According to PBEsol, monoclinic zirconium(IV) oxide (-1.2% uniaxial strain along [100]) has a distance from zirconium to the furthest atom in its first coordination sphere of 2.244 Å and an average strain perpendicular to the loading direction of 0.273 %.
At the PBEsol level, ordered Hf0.25Zr0.75O2 (P-42m) (+1% biaxial strain in the (001) plane) (remark: doubtful: the result may have an error that comes from the set-up or the analysis) shows a distance from zirconium to the furthest atom in its first coordination sphere of 2.348 Å.
At the r2SCAN level, HfZrSiGe (Pm) (-1% biaxial strain in the (001) plane) shows a distance from zirconium to the furthest atom in its first coordination sphere of 3.087 Å and an ε⊥ (normal to the (001) plane) of 0.949 %.
According to PBEsol, ordered Zr0.5Ti0.5O2 (P2/c) (+2% biaxial strain in the (010) plane) has a distance from zirconium to the furthest atom in its first coordination sphere of 2.123 Å and an ε⊥ (normal to the (010) plane) of -2.402 %.